We ran DFT (PBEsol) on an In atom occupying a Sn lattice site in MgCo2Sn (space group P4/mmm) (1 in 8) and found that its electronic density of states near the Fermi level (within about 0.4 eV) is 0.685 states/eV per atom, its spin polarisation of the electronic states near the Fermi level is -0.50 %, its M_tot per cell is 1.118 μB and its largest atomic spin magnetic moment is 0.082 μB. We ran r2SCAN meta-GGA on a neutral vacant Ti site (next to 6 Ge) in Ti3SiGe2 (space group P63/mmc) (36-atom cell) and found that its electronic density of states near the Fermi level (within about 0.4 eV) is 0.408 states/eV per atom. When the neutral H interstitial in V3C2 (space group R-3c) (40-atom cell) is calculated with HISS, the electronic density of states near the Fermi level (within about 0.4 eV) is 0.378 states/eV per atom. When IrPtGe2 (space group P21/m) is calculated with HSE06 hybrid DFT, the electronic density of states near the Fermi level (within about 0.4 eV) is 0.136 states/eV per atom. When Ge substituting for Si in ZrCoSi (space group Pnma) (25% Ge) is calculated with HSEsol, the electronic density of states near the Fermi level (within about 0.4 eV) is 0.447 states/eV per atom. When the neutral C interstitial in CoAl4 (space group I4/mmm) (25-atom cell) is calculated with HSE06 hybrid DFT, the electronic density of states near the Fermi level (within about 0.4 eV) is 0.288 states/eV per atom. We ran AM05 on Sc3Pt2Ag3 (space group P-62m) and found that its electronic density of states near the Fermi level (within about 0.4 eV) is 0.597 states/eV per atom. We ran r²SCAN-L on Cr2ZnC (space group P63/mmc) and found that its electronic density of states near the Fermi level (within about 0.4 eV) is 0.790 states/eV per atom and its spin polarisation of the electronic states near the Fermi level is 9.91 %.